Simulation summary

| Crystal | Symmetry | Method | Result |
|---|---|---|---|
| nickel monosilicide | P4/nmm | HSEsol+SOC | wavenumber of the lowest-lying optical phonon at the Brillouin zone centre (negative if imaginary) 201.6 cm-1 |
| TaVB₄ | P6/mmm | DFT (r2SCAN) | elastic stiffness coefficient c33 479.9 GPa; elastic stiffness coefficient c44 229.1 GPa; Poisson's ratio (Hill) 0.195; isotropic aggregate VP 8.259 km/s; shear sound speed (polycrystalline) 5.083 km/s; Debye characteristic temperature from elastic data 819.1 K |
| Cd₂PbO₄ | C2/m | MACE-MPA-0+D3(BJ) (machine-learned potential) | V/N 14.3 Å^3/atom |
| Al2SbBi | I-42d | r2SCAN+rVV10 | E_f -0.10 eV per atom |